Computed values

Calculations on CrMo2Co5 (space group Cmmm) with DFT-r2SCAN (remark: doubtful: the cell and its end members may not have kept one structure) yield an enthalpy of mixing ΔH_mix from the Cmmm end members Cr3Co5 and Mo3Co5 of -10.17 meV atom⁻¹.